First-principles data

| Crystal | Symmetry | Method | ΔE_f [eV per atom] |
|---|---|---|---|
| triclinic copper gold fluoride Cu₂AuF₆ | P1̄, triclinic | r2SCAN meta-GGA | -1.4 |